First-principles data

an adlayer of CO on Mo(111), 1.2 nm² cell by optB88-vdW//rev-vdW-DF2 (remark: the surface itself rearranges) => ΔE$_{ads}$ per adsorbate (mean, 19.1 nm^-2, negative = exothermic) -0.98 eV
hydroxylated ($\bar{1}$11) face of monoclinic-phase HfO$_2$ bearing 2.3 terminal and 2.3 bridging OH groups per square nanometer, surface O atom (bonded to H and Hf, and to Si of the adsorbate; 0.1 Å above the adsorbate-free surface's top heavy atom) beside intact adsorbed SiF4, surface coverage 0.76 nm⁻² by HSE06 ΔSCF on r2SCAN+rVV10 geometries (remark: its lab check passed, but had no case like this) => O 1s XPS peak position on a binding-energy scale zeroed at the adsorbate-free surface's vacuum level and calibrated with one measured line 537.80 eV, oxygen 1s core-electron binding energy shift (ΔCEBE) from the same level in the substrate 2.60 eV
MoSi2 (space group I4/mmm), C11b structure, in tension along [101], other stresses relaxed by DFT (r2SCAN) (remark: past the first instability in r2SCAN) => stored elastic energy at 12.5% elongation 230.9 meV per atom, stored elastic energy at 15% elongation 305.5 meV per atom, stored elastic energy at 17.5% elongation 379.8 meV per atom
reaction ScOBr(g) → ScO(g) + Br(g) by ωB97M-V//ωB97X-D3(BJ) (remark: not checked against measurements) => bond cleavage energy at 0 K 4.16 eV
nickel monoaluminide (space group Pm$\bar{3}$m), Ag dissolved, chemical potentials bounded by the elemental phases or spontaneous vacancy formation, competing compounds not considered by PBEsol on r2SCAN geometries (remark: the same calculation in r2SCAN missed its lab check; this route is in doubt) => equilibrium activation energy for diffusion by the Ni vacancy mechanism, relative to its most stable site (Ni-rich limit) 4.96 eV, equilibrium activation energy Q for diffusion via Ni vacancies in the Al-rich limit, measured from its lowest-energy site 2.57 eV
adsorbed NH$_2$ on Rh(111) with preadsorbed N at 6.0 atoms/nm², cell cross-section 1.01 nm^2 by r2SCAN+rVV10//rev-vdW-DF2 (remark: the same calculation in rev-vdW-DF2 missed its lab check on clean surfaces; the layer has a lower arrangement that the search missed; the slab's lower magnetic state isn't used) => ΔE$_{form}$ (ref. NH$_3$(g) and H$_2$(g)) -0.40 eV, E$_{ads}$ − E$_{ads}$(clean surface), positive if weaker 0.18 eV
amorphous SiO2 with 4.1 OH per nm², band of the umbrella of CH3 bonded to N (mixed with the antisymmetric deformation of CH3 bonded to N; 4 modes per cell) at the reacting site before the step O-H* + O-Hf(NEtMe)3* → (O)2Hf(NEtMe)2* + HNEtMe (earlier: Hf(NEtMe)4 binds at O-H and loses NEtMe as HNEtMe), 1.5 nm² cell by r2SCAN+rVV10 (remark: not checked against measurements; one small patch, and a learned potential made the glass) => I$_{IR}$ per cell (E ⊥ surface) 9.3 km/mol
CH$_3$NHCH$_2$ adsorbate on Co(0001) by RPBE//rev-vdW-DF2 (remark: the same calculation in rev-vdW-DF2 missed its lab check) => formation energy referenced to gas-phase CH$_4$, NH$_3$ and H$_2$ 2.68 eV